Q: What does TASK give for Rb2AuNiF6 [Fm-3m]?
A: The electronic DOS in a window of about ±0.2 eV centered on the Fermi energy is 0.162 states/eV per atom, the near-EF spin polarization is 99.95 % and the highest spin moment of any atom is 1.495 Bohr magnetons.

Q: What does SCAN+rVV10 give for Ni2Cu3 [Immm]?
A: The electronic DOS in a window of about ±0.2 eV centered on the Fermi energy is 0.860 states/eV per atom and the highest spin moment of any atom is 0.440 Bohr magnetons.

Task: estimate the WC result for Hf3Zr3GaBi2 [P-62m].
Answer: electronic DOS in a window of about ±0.2 eV centered on the Fermi energy 0.382 states/eV per atom

Q: What does HSE06+D3(BJ) give for 1T-ZrTe2 [P-3m1] (+1.6% uniaxial strain along [1-100])?
A: The electronic DOS in a window of about ±0.2 eV centered on the Fermi energy is 0.116 states/eV per atom.